zircon-type NbBO4(1 0 1) surface by PET-MAD, on structures that it relaxed and DFT didn't (remark: on (101), C next to Nb, H to Nb and O) => barrier to splitting gaseous CH4 by a learned potential, which relaxed the structures 1.39 eV, barrier to splitting adsorbed CH4 by a learned potential, which relaxed the structures 1.60 eV, transition-state energy for splitting CH4 by a learned potential, which relaxed the structures 1.39 eV